hafnium diboride (HfB2) in P6/mmm, no. 191, neutral missing B atom (VB), B chemical potential set to that of the pure element; PBEsol on rescaled r2SCAN geometries (remark: not checked against measurements); ΔE_f: 3.0 eV